* PdIn2F5 (P4/mmm): AM05 density of states within about 0.2 eV of the Fermi energy 0.068 states/eV per atom
* CoCuAl (I4mm), +1.5% axial strain along [100] at fixed cross-section: DFT-LDA density of states within about 0.2 eV of the Fermi energy 0.496 states/eV per atom, mean Fermi velocity ⟨vF⟩ 3.819 10⁵ m/s
* Ti2CrIr2NiAl2 (P-4m2): BEEF-vdW density of states within about 0.2 eV of the Fermi energy 0.550 states/eV per atom, spin polarization ratio near the Fermi energy -30.95 %, maximum atom-resolved spin moment 1.586 μB
* LaFeO3 (P4/mbm): r2SCAN meta-GGA density of states within about 0.2 eV of the Fermi energy 0.248 states/eV per atom, spin polarization ratio near the Fermi energy -14.55 %, maximum atom-resolved spin moment 3.893 μB; vs experiment: LaFeO3 (Pnma): ordered moment = 4.6 μB (for Fe)